## amorphous InGaZnO4 with 6.9 OH per nm², N atom (in C6H16HfN2; bonded to 2 C and Hf) of the adsorbed product of the step O-H* + O-Hf(NEtMe)3* → (O)2Hf(NEtMe)2* + HNEtMe (earlier: Hf(NEtMe)4 binds at O-H and loses NEtMe as HNEtMe), coverage 0.86 per nm²
HSE06 ΔSCF on r2SCAN+rVV10 geometries results
remark: not checked against measurements; one small patch, and a learned potential made the glass; the surface is metastable, as it has a lower form; the product may have lower forms
core-level N 1s binding-energy shift (relative to N bonded to 2 C and Hf in gaseous Hf(NEtMe)4): 0.16 eV

## amorphous Al2O3 with 7.2 OH per nm², N atom (bonded to 2 C and Si) of intact adsorbed SiH2(NEt2)2, coverage 0.45 per nm²
r2SCAN ΔSCF on r2SCAN+rVV10 geometries results
remark: not checked against measurements; one small patch, and a learned potential made the glass; the surface is metastable, as it has a lower form
core-level N 1s binding-energy shift (relative to N bonded to 2 C and Si in gaseous SiH2(NEt2)2): 0.21 eV
initial-state part of the N 1s shift (relative to N bonded to 2 C and Si in gaseous SiH2(NEt2)2): 0.88 eV
final-state (screening) part of the N 1s shift (relative to N bonded to 2 C and Si in gaseous SiH2(NEt2)2): -0.67 eV

## clean TiN(100), N atom (in C10H24N3W; bonded to C and W, and to Ti of the surface) of the adsorbed product of the step W(NtBu)2(NMe2)2 → W(NtBu)2(NMe2)* + NMe2*, at a coverage of 0.86/nm²
PBEsol ΔSCF on r2SCAN+rVV10 geometries results
remark: not checked against measurements; the product may have lower forms
core-level N 1s binding-energy shift (relative to N bonded to C and W in gaseous W(NtBu)2(NMe2)2, after adding the adsorbate-free surface's work function): -1.70 eV

## GaN with Si$_{3}$N$_{4}$ films on its polar faces, N atom (bonded to 3 Si at 1.66 to 1.73 Å; 2.3 Å from the defect's centre; 3.9 Å into the amorphous Si3N4 from the interface at the N face (000-1) of GaN) at an N vacancy (charge -1; 4.0 Å into the amorphous Si3N4 from the interface at the N face (000-1) of GaN) in a stack
PBEsol ΔSCF on HSE06 geometries results
remark: atoms' shifts narrowly missed their lab check; one small model of the interface; a bond of the stack has broken; includes this model's interface dipole
core-level N 1s binding-energy shift (relative to the mean line inside the GaN without the defect): -0.75 eV
initial-state part of the N 1s shift (relative to the mean line inside the GaN without the defect): -1.62 eV
final-state (screening) part of the N 1s shift (relative to the mean line inside the GaN without the defect): 0.87 eV

## adsorbate-free Ti (0001) facet, N atom (in C6H12NSi2; bonded to 2 Si, and to 3 Ti of the surface) of reacted SiMe3(NHSiMe3) (split into C6H12NSi2 (on Ti) and 7 × H (on Ti)), at a coverage of 0.84/nm²
r2SCAN ΔSCF on r2SCAN+rVV10 geometries results
remark: not checked against measurements; other products may be lower
core-level N 1s binding-energy shift (relative to N bonded to H and 2 Si in gaseous SiMe3(NHSiMe3), after adding the adsorbate-free surface's work function): -1.25 eV
initial-state part of the N 1s shift (relative to N bonded to H and 2 Si in gaseous SiMe3(NHSiMe3), after adding the adsorbate-free surface's work function): 1.86 eV
final-state (screening) part of the N 1s shift (relative to N bonded to H and 2 Si in gaseous SiMe3(NHSiMe3), after adding the adsorbate-free surface's work function): -3.11 eV

## Si(001) with an overlayer of Si$_{3}$N$_{4}$, N atom (bonded to 3 Si at 1.74 to 1.78 Å; 4.3 Å from the defect's centre; 4.5 Å into the amorphous Si3N4 from the interface) at an N vacancy (charge +1; 1.6 Å into the amorphous Si3N4 from the interface) in a stack
r2SCAN ΔSCF on HSE06 geometries results
remark: atoms' shifts narrowly missed their lab check; one small model of the interface
core-level N 1s binding-energy shift (relative to the same atom without the defect): 0.25 eV

## hydroxylated α-cristobalite SiO$_{2}$(101) (single silanols, 4.9 OH/nm²), N atom (in C5H12CuNO; bonded to 3 C and Cu) of the adsorbed product of the step O-H* + Cu(dmap)2 → O-Cu(dmap)* + Hdmap (dmap = 1-dimethylamino-2-propoxo), at a coverage of 0.61/nm²
PBEsol ΔSCF on r2SCAN+rVV10 geometries results
remark: not checked against measurements; the product may have lower forms
core-level N 1s binding-energy shift (relative to N bonded to 3 H in gaseous NH3): 1.00 eV

## pseudomorphic Al0.25Ga0.75N on GaN(0001), N atom (bonded to 3 Ga at 1.87 to 2.00 Å and 1 Al at 1.94 Å; 3.2 Å from the defect's centre; 1.0 Å into the Al0.25Ga0.75N from the interface at the Ga face (0001) of GaN) at an N vacancy (charge +3; 1.6 Å into the GaN from the interface at the Ga face (0001) of GaN) in a stack
PBEsol ΔSCF on HSE06 geometries results
remark: atoms' shifts narrowly missed their lab check; one small model of the interface; the alloy is an ordered stand-in
core-level N 1s binding-energy shift (relative to the same atom without the defect): 1.23 eV
initial-state part of the N 1s shift (relative to the same atom without the defect): 1.36 eV
final-state (screening) part of the N 1s shift (relative to the same atom without the defect): -0.13 eV

## hydroxylated (001) face of monoclinic-phase HfO$_{2}$ bearing 7.6 bridging OH groups per square nanometer, N atom (in C7H11HfN; bonded to 2 C and Hf, and to Hf of the surface) of the adsorbed product of the step O-H* + O-Hf(C5H5)(NMe2)2* → (O)2Hf(C5H5)(NMe2)* + HNMe2 (earlier: HfCp(NMe2)3 binds at O-H and loses NMe2 as HNMe2), at a coverage of 0.95/nm²
HSE06 ΔSCF on r2SCAN+rVV10 geometries results
remark: not checked against measurements; the product may have lower forms
core-level N 1s binding-energy shift (relative to N bonded to 2 C and Hf in gaseous HfCp(NMe2)3, a mean over 3 such atoms): 0.22 eV

## rhombohedral AlLaO$_{3}$, O vacancy neighboring a substitutional N impurity at the O site, charge -1, atom: N with 2 Al at 1.89 to 1.91 Å and 4 La at 2.51 to 2.71 Å, part of the defect
PBEsol ΔSCF on r2SCAN geometries results
remark: such values missed their lab check
core-level N 1s binding-energy shift (relative to N on O's site at charge -1): 0.11 eV

## AlN(0001) with its top Al layer fully capped by OH and H$_{2}$O in a 3:1 ratio, N atom (bonded to 2 C and Hf) of intact adsorbed Hf(NMe2)4, at a coverage of 1.00/nm²
r2SCAN ΔSCF on r2SCAN+rVV10 geometries results
remark: not checked against measurements; the slab has an unscreened polarization field; the surface is metastable, as it has a lower form; at best metastable, as a reacted form is lower
core-level N 1s binding-energy shift (relative to N bonded to 2 C and Hf in gaseous Hf(NMe2)4): -0.90 eV
initial-state part of the N 1s shift (relative to N bonded to 2 C and Hf in gaseous Hf(NMe2)4): -0.05 eV
final-state (screening) part of the N 1s shift (relative to N bonded to 2 C and Hf in gaseous Hf(NMe2)4): -0.85 eV

## bare Ir(111), N atom (in C6H18N3Ti; bonded to 2 C and Ti) of the adsorbed product of the step Ti(NMe2)4 → Ti(NMe2)3* + NMe2*, coverage 0.98 per nm²
RPBE ΔSCF on r2SCAN+rVV10 geometries results
remark: not checked against measurements; the product may have lower forms; the hole is probably overscreened in this small cell
core-level N 1s binding-energy shift (relative to N bonded to 2 C and Ti in gaseous Ti(NMe2)4, after adding the adsorbate-free surface's work function): 0.37 eV

## beta-Si$_{3}$N$_{4}$, substitutional P impurity at the Si site neighboring a substitutional Hf impurity at the Si site, charge +1, atom: N with 1 P at 1.60 Å, 1 Si at 1.73 Å and 1 Hf at 2.04 Å, 1.6 Å from the defect
HSE06 ΔSCF on r2SCAN geometries results
remark: such values missed their lab check
core-level N 1s binding-energy shift (relative to the same site in the perfect crystal): 0.71 eV
core-level N 1s binding-energy shift (relative to the mean over N's sites in the perfect crystal): 0.40 eV

## Al$_{2}$SiO$_{5}$/GaN(0001), N atom (bonded to 1 Ge at 1.92 Å and 3 Ga at 1.96 to 2.02 Å; bonded to the added Ge; 1.5 Å into the GaN from the interface at the Ga face (0001) of GaN) at a Ga dangling bond (backed by three N) with Ge in place of the Ga (charge +1; spin moment 1 μB; 0.9 Å into the GaN from the interface at the Ga face (0001) of GaN) in a stack
PBEsol ΔSCF on HSE06 geometries results
remark: atoms' shifts narrowly missed their lab check; one small model of the interface; the mean of any spin-split line
core-level N 1s binding-energy shift (relative to the mean line inside the GaN without the defect): 0.92 eV